DFT results

crystal, space group, system, theory, result
Cd₄SnGeO₈, "C2/m, #12", -, r²SCAN, ΔE_f -1.5 eV per atom
Cd₂HgBe₂Se₅, "R3m, #160", using the Cd₂HgBe₂S₅ cell parameters, SevenNet-0+D3(BJ) (machine-learned potential), wavenumber of the lowest-lying optical phonon at the Brillouin zone centre (negative if imaginary) -39.29 cm⁻¹
RbSe, Immm, on the lattice of KSe, evGW@r²SCAN, computed energy band gap 3.9 eV
PtCd₅, "P6̄2m, #189", using the PtAg₅ cell parameters, optB88-vdW, computed energy band gap 0.0 eV